Crystal  System  Theory  La 6s character of the excess-electron orbital in the relaxed anion [%]  La 5d character of the excess-electron orbital in the relaxed anion [%]  Residual weight of the relaxed anion's extra-electron orbital after projecting out the occupied free-atom shells [%]  rms radius of the anion orbital holding the extra electron after geometry relaxation [Å]
gaseous LaCl2(NEt2)  name: dichloro(diethylamido)lanthanum  ωB97M-V//ωB97X-D3(BJ)  43  36  19  2.6